crystal  symmetry  system  functional  remark  result
indium zinc oxide (amorphous, 2 In per 1 Zn)  -  In atom (bonded to 6 O; 3.75 Å from the defect) at an O vacancy holding one H (charge -1; as H on metal; the missing O was bonded to 3 In; nearest metals In at 1.7 Å, In at 2.3 Å, In at 2.5 Å, In at 3.0 Å and In at 3.0 Å)  HSE06 on r2SCAN geometries  such values missed their lab check, which had only other elements; a learned potential made the glass; the structure isn't a minimum in HSE06; it may ionize in a larger cell; metals trap two of the electrons, and in HSE06 such forms are almost never as stable as charge +1  ¹¹⁵In quadrupole coupling C_Q (eQV_zz/h) 155 MHz
WBr5* → WBr4* + Br* over Si-terminated tetragonal WSi2(112) in the presence of 3.2 N(CH3)2 per nm²  -  slab cell with a surface area of 1.24 nm²  rev-vdW-DF2  this method missed its lab check on clean surfaces' barriers; the barrier may be too high, as the path starts above the reactants' lowest state; the surface itself rearranges; the layer rearranges into a higher form than its reference, and a lower one may exist  barrier height from the adsorbed reactant to the transition state 0.61 eV; TS energy vs. gas-phase reactant -1.16 eV; E_TS(covered) − E_TS(clean), both relative to the gas phase 2.15 eV
gas-phase dissociation Ni(OH)(iPr-amd) → Ni(iPr-amd) + OH  -  iPr-amd: N,N'-diisopropylacetamidinato  PBE0-D3(BJ)//ωB97X-D3(BJ)  not checked against measurements  bond strength (BDE, 0 K) 3.87 eV
a Si dangling bond (backed by two Si and one O) near the interface of Al-doped HfO2/SiO2 on Si(001)  -  0.4 Å into the Si from interface 4, the lower (001) face of Si against SiO2, total charge 0, reaction: Si• + H2 → Si-H + H  HISS + transition-state theory with a kT/h prefactor  one path at one site in one model; the released atom ends up bonded, not free; an end point may not be fully relaxed; the path dips below its start; the reactants have a lower arrangement; the same calculation in HSE06 missed its lab check  log10 of the ZPE-corrected forward rate constant in s⁻¹ at 125 °C 5.3; log10 of the ZPE-corrected forward rate constant in s⁻¹ at 400 °C 8.7
reaction Cu(hfac)(cod)(g) + 4 O2(g) + 5/3 NH3(g) → Cu(s) + cod(g) + 5 CO2(g) + 5/6 N2(g) + 6 HF(g)  -  cod: 1,5-cyclooctadiene, hfac: hexafluoroacetylacetonate  ωB97M-V with measured sublimation enthalpies  this method missed its lab check  ΔH(298 K) of reaction -18.91 eV
the reaction Al(C2H5)2Cl* → Al(C2H5)2* + Cl* on Al-terminated Ni2Al3(10-11)  -  -  harmonic transition-state theory on RPBE//rev-vdW-DF2  -  log10(k_1/s⁻¹), forward step, T = 200 °C 8.7; log10(k_1/s⁻¹), forward step, T = 300 °C 9.2; log10(k_1/s⁻¹), forward step, T = 400 °C 9.6; log10 of the reverse rate constant in s⁻¹ at 300 °C, per site at unit coverages 8.2; log10 of the fraction of gas-phase collisions with the surface that lead to reaction at 300 °C -0.7
non-crystalline In–Ga–Zn oxide with [In]:[Ga]:[Zn] = 3:1:2  -  In atom (bonded to 5 O; 3.41 Å from the defect) at interstitial H (charge +1; as a hydroxyl; nearest metals In at 2.5 Å, Ga at 2.5 Å, In at 2.6 Å, In at 2.7 Å and Zn at 2.8 Å)  r2SCAN  not checked against measurements; a learned potential made the glass; without the cell's charged background, about 0.2 eV higher per unit of positive charge; with the core hole its sign may differ  initial-state In 1s core-level shift (CLS) from the mean In binding energy in the defect-free film 0.30 eV; In 1s binding energy shift without final-state effects, relative to the same atom in the absence of the defect -0.03 eV
α-quartz SiO2  P3221  Hf on Si's site next to interstitial F, net spin 1 μB at charge 0 and 0 μB at charge -1, in a metastable form at charge -1  r2SCAN  from an extrapolated curve; such values missed their lab check  Franck–Condon shift d_FC in charge state 0, from the geometry of charge state -1 1.05 eV; Huang–Rhys factor S for relaxation in charge state 0 from the geometry of charge state -1 29
SiC  F-43m  Si on C's site at the Si core of the 90° Shockley partial, Burgers vector 1/6⟨112⟩, line along ⟨110⟩, glide plane (111), core structure: glide set, with the double-period reconstruction, one defect per 12.3 Å of line  r2SCAN  -  d_min(Si–X) in bulk, X = any neighboring atom, charge state 0 2.15 Å; Löwdin partial charge of Si in the bulk for the 0 charge state -0.18 e; relaxation volume Ω_rel in the bulk for charge state 0 15.8 Å^3
gaseous C2F5CN  -  name: pentafluoropropionitrile  G0W0@ωB97X-D3(BJ)//ωB97X-D3(BJ)  -  negative of the energy of occupied level 7 relative to vacuum, counted from the highest, degenerate levels grouped 17.5 eV; negative of the energy of occupied level 8 relative to vacuum, counted from the highest, degenerate levels grouped 18.1 eV
gas-phase dissociation Ni(PH3)⁻ (in loosely held pieces) → Ni⁻ + PH3  -  -  ωB97M-V//ωB97X-D3(BJ)  not checked against measurements; unsure, as CCSD(T) disagrees; the double hybrid and the other functionals disagree  E_diss at 0 K 0.16 eV
gaseous AlCl2(iPr-amd)  -  name: dichloro(N,N'-diisopropylacetamidinato)aluminium  B2GP-PLYP-D3(BJ)//ωB97X-D3(BJ)  not checked against measurements  VIE 8.44 eV; IE_ad 8.12 eV